- an O vacancy near the interface of SiO2 on Si(110), 2.4 Å into the amorphous SiO2 from interface 1, at a site bonded to 2 Si: DFT-HSE06 (remark: one site in one model; one charge is only metastable; not converged with the cell's size; this method missed its lab check) transition level above valence band of Si (+2/0) -0.92 eV, transition level below conduction band of Si (+2/0) 2.05 eV, transition level above valence band of amorphous SiO2 (+2/0) 2.61 eV, transition level below conduction band of amorphous SiO2 (+2/0) 4.86 eV